First-principles data

crystal, space group, case, lab value, theory, remark, result
NbZn2, Fd-3m, -, -, r2SCAN+SOC, -, polycrystalline longitudinal sound velocity 5.820 km/s; vt (polycrystal) 3.388 km/s; ΘD (elastic) 456.6 K
K2NiF4-type dirubidium manganese tetrafluoride, -, -, -, LDA, -, magnetization M 0.00 Bohr magnetons per atom
HfSiC2, P63mc, -, -, GGA-PBEsol, -, mean atomic volume 13.0 Å³ per atom
trigonal MgZnSSe, P3m1, -, -, GGA-PBEsol, -, Voigt–Reuss–Hill shear modulus 20.86 GPa; Hill-averaged Young's modulus 56.17 GPa; single-crystal elastic constant C11 93.44 GPa; single-crystal elastic constant C12 49.46 GPa; single-crystal elastic constant C13 41.34 GPa
monoclinic ZrPdGeSi, Pm, -, -, GGA-PBEsol, -, D(E) averaged from about 0.2 eV below to about 0.2 eV above EF 0.517 states/eV per atom
rhombohedral Al2CS, R3m, "biaxial ε∥ = -2.4%, (0001) plane", -, GGA-PBEsol, -, me* 0.30 m₀
tetragonal CuO4I, I-42m, in the AgO4I lattice, -, PBEsol+D3(BJ), doubtful, D(E) averaged from about 0.2 eV below to about 0.2 eV above EF 0.217 states/eV per atom
Pb3SnNb2O9, P4/mmm, -, -, GGA-PBEsol, -, mean atomic volume 13.3 Å³ per atom
trigonal Ca3SiS, P3m1, -, -, r²SCAN, -, mean atomic volume 28.5 Å³ per atom
orthorhombic Mg2ZnHgSTe3, Pmm2, "biaxial ε∥ = -0.5%, (001) plane", -, r²SCAN, -, mean atomic volume 29.7 Å³ per atom
orthorhombic W3MoS8, Imm2, shear strain of +1.5% between the [100] and [010] directions, -, PBE+D3(BJ), -, hole effective mass mh* harmonically averaged over directions 0.658 m₀; strain energy Es 0.266 meV/atom; shearing stress 0.326 GPa
trigonal BiInGa2O6, P-3m1, -, -, LDA, -, hole effective mass mh* harmonically averaged over directions 1.925 m₀; Voigt–Reuss–Hill shear modulus 64.52 GPa; Hill-averaged Young's modulus 173.0 GPa; single-crystal elastic constant C11 241.5 GPa; single-crystal elastic constant C12 141.7 GPa
Zr3Al, Pm-3n, -, -, WC, -, D(E) averaged from about 0.2 eV below to about 0.2 eV above EF 1.137 states/eV per atom
trigonal Pb3HfZrSnO9, P3m1, -, -, MACE-MPA-0 (machine-learned potential), without LO-TO splitting, top zone-centre optical mode 731 cm-1
hexagonal CuBi, P63/mmc, uniaxial strain ∥ [1-100]: +3.6%, -, PET-MAD-S 1.6 (machine-learned potential), without LO-TO splitting, top zone-centre optical mode 187 cm-1
cubic NbTaMo2, Fm-3m, -, -, GGA-PBEsol, -, lowest ω_opt(Γ) (< 0 if imaginary) 190.5 cm-1
rocksalt potassium fluoride, -, -, -, optB88-vdW, -, me* 0.54 m₀
monoclinic MgMnS2, C2/m, -, -, GGA-PBE, -, magnetization M 0.00 Bohr magnetons per atom
WSeTe, -, "sheet, +0.5% biaxial strain in its plane", -, r2SCAN+rVV10, doubtful, CBM depth below vacuum 3.95 eV
orthorhombic SrCo2O3, Cmmm, spin polarisation off, -, PW91+U, doubtful: it includes the strain energy of another functional's geometry, ΔE vs. the FM-initialized calculation 406.9 meV per Co atom
bcc cobalt metal, -, -, "a = 2.827 Å (bcc); Co (α, hexagonal, P63/mmc): density = 8.9 g/cm³", GGA-PBE, -, "calculated density 8.876 g cm⁻³; mean NN distance 2.428 Å; cell parameter a 2.804 Å; ⟨dNN⟩ (Co site, 8-fold coordination) 2.428 Å"
orthorhombic Nb2MoRu3Si3, Amm2, -, -, r²SCAN, -, "calculated density 8.541 g cm⁻³; mean NN distance 2.498 Å; cell parameter a 3.753 Å; lattice constant b 10.82 Å; cell length c 6.409 Å; ⟨dNN⟩ (Nb site, 11-fold coordination) 2.813 Å"
tetragonal MnRu3, P4/mmm, in the MnFe3 lattice, -, GGA-PBEsol, -, intraband plasma energy for polarisation parallel to the c axis 7.325 eV; (ρλ)_avg over directions 4.330 10⁻¹⁶ Ω m²; ab-plane ρ × λ 3.915 10⁻¹⁶ Ω m²; ρλ figure of merit for c-axis transport 5.494 10⁻¹⁶ Ω m²
orthorhombic MnFe4Co3, Cmm2, "biaxially strained by +1.5% in the (001) plane, cell otherwise fixed", -, GGA-PBE, -, mean NN distance 2.459 Å; minimum distance from Fe to its nearest neighbors 2.456 Å; first-shell Fe bond distance (max.) 2.495 Å